Calculated properties

Crystal, Space group, Theory, avg. NN distance at the Pt site (14 neighbors) [Å]
Pt₃Ti₂Zr₂Si₅, #5, DFT (r2SCAN), 2.987
FeCo2Pt, C2/m, DFT-PBEsol, 2.688